Calculated properties

crystal  symmetry  system  method  remark  result
KAgBr$_2$ (potassium silver bromide)  P-3m1, No. 164  -  LAK  -  harmonic average of the effective mass of holes over crystal directions 1.267 m₀
RbCu$_2$FeF$_6$ (rubidium copper iron fluoride)  Fm-3m, No. 225  -  PBE+U  -  formation energy from the elements -1.72 eV/atom
YScGaN3  P3m1  -3% biaxial strain in the (0001) plane  HSE06 hybrid DFT  -  theoretical lowest direct band-gap energy E$_{dir}$ 2.726 eV
CdI2-type SnSe$_2$  -  uniaxial strain ∥ [11-20]: +1%  MACE-MPA-0+D3(BJ) (machine-learned potential)  without LO-TO splitting  highest-frequency Γ mode without LO–TO splitting 211 cm⁻¹